DFT results

Within HSEsol, SnGe4Se3Te2 (I4mm) (+2% biaxial strain in the (110) plane) is found to have a calculated energy gap of 0.62 eV.

Cu₃Mn₃Se₈ (R3̄m) (parallel spin alignment) was studied in TASK, where its magnetic moment equals 0.64 μB per atom.

Within MACE-MPA-0 (machine-learned potential), Na₆PO₅Br (F4̄3m) is found to have a Hill shear modulus of 18.51 GPa, a Hill-averaged Young's modulus of 48.72 GPa, an elastic tensor component C11 of 66.97 GPa, an elastic tensor component C12 of 32.75 GPa, an elastic tensor component C44 of 19.51 GPa and a ν_VRH of 0.316.

Within SevenNet-l3i5 (machine-learned potential), Al₃Y₆O₂ (I4/mmm) is found to have a volume per atom of 23.7 A^3/atom.